| Crystal | Symmetry | Functional | Remark | Result |
|---|---|---|---|---|
| AgCo₂Cu₃Sn₂ | Amm2, #38 | MACE-MPA-0 (machine-learned potential) | without LO-TO splitting | ω_max(Γ) 204 cm^-1 |
| cubic CaO₃Sn | - | HSEsol | - | calculated direct gap Eg,dir 4.492 eV |
| CoFe₂ | I4/mmm, #139 | GGA-PBEsol | not the ground state | volume per atom 10.5 Å³/atom |
| SrCu2S2 | I4/mmm | PET-OMat-S (machine-learned potential) | - | formation energy per atom -0.91 eV atom⁻¹ |